Simulation summary

crystal & symmetry & system & functional & remark & formation energy [eV] \\
\hline
Fr3LuF6 & I4/m & neutral F vacancy (6-fold site), 30-atom cell, from the pure elements & r²SCAN+D3(BJ) & doubtful: it includes the strain energy of another functional's geometry & 6.7 \\
Cd$_3$Hg$_3$SeTe$_5$ & No. 25 & Se$_\text{Hg}^{0}$ (site 2 of 3), 24-atom cell, chemical potentials of the pure elements & GGA-PBEsol & - & 1.4 \\
Y2SiMoO8 & C2 & neutral F interstitial, 24-atom cell, from the pure elements & r2SCAN meta-GGA & - & 0.8 \\
TiSnPt$_2$Se$_8$ (titanium tin platinum selenide) & No. 156 & Ti$_\text{Pt}^{0}$ (site 1 of 2), 36-atom cell, chemical potentials of the pure elements & HSE06+D3(BJ) & doubtful: it includes the strain energy of another functional's geometry & -1.7 \\